Compound	Symmetry	Functional	Remark	net magnetic moment μ [Bohr magnetons per atom]
LaYBe4C4	P4/mmm	r2SCAN	-	0.00
CrB-type HfNi	-	r2SCAN	-	0.00
bismuth iodide (BiI₃)	Cmcm	r2SCAN+D4	-	0.00
AgFeSe2	Pna21	r2SCAN	-	0.00
Nb2CN	P4/mmm	r2SCAN	-	0.00
barium magnesium telluride (BaMgTe₂)	R3̄m	r2SCAN+rVV10	-	0.00
MgIn2S4	I-4	r2SCAN	-	0.00
Sb₂OS₂	P2₁/m	optB86b-vdW	-	0.00
calcium yttrium beryllium silicide (CaYBe₄Si₄)	P4/mmm	r2SCAN	-	0.00
zinc telluride (ZnTe)	P4₂/mnm	r2SCAN+rVV10	-	0.00
magnesium zinc oxide (MgZn₂O₃)	P3̄m1	HSE06	-	0.00
Na2PdSn3	P4/mmm	r2SCAN+rVV10	-	0.00
intermetallic Au₂Be₃	I4/mmm	r2SCAN	-	0.00
indium fluoride (InF₃)	R3̄c	HSE06	-	0.00
praseodymium rhenium carbide (PrRe₂C₂)	Fddd	r2SCAN	4f moments left out	0.00
thallium bismuth telluride (TlBiTe₂)	R3̄m	vdW-DF-cx	-	0.00
perovskite MnTiO₃	-	r2SCAN+U	-	0.00
silver sulfide (AgS₂)	Pa3̄	r2SCAN	-	0.00
double perovskite Ba₂CaTeO₆	-	HSE06	-	0.00
Li5AgAs2	I-42d	HSE06	-	0.00
Cs2AgBiBr6	Fm-3m	r2SCAN+rVV10	-	0.00
Ba2CdTeO6	Fm-3m	r2SCAN+rVV10	-	0.00
Si(CN₂)₂	Pn3̄m	r2SCAN+rVV10	-	0.00
BaSr3H4I4	P4mm	r2SCAN+rVV10	-	0.00
K2ZrO3	Cmcm	r2SCAN	-	0.00
LaBi2Te2I5	C2/m	HSE06+D3	-	0.00
Ta3SeS5	P31m	r2SCAN+rVV10	-	0.00
yttrium magnesium silicide (Y₂MgSi₂)	P4/mbm	r2SCAN	-	0.00
Sr₃Sc₂O₅I₂	I4/mmm	r2SCAN+rVV10	-	0.00
Ba(N₃)I	I4/mmm	r2SCAN	-	0.00
SnS2	C2/m	HSE06+D3	-	0.00
PbICl	C2/m	r2SCAN+rVV10	-	0.00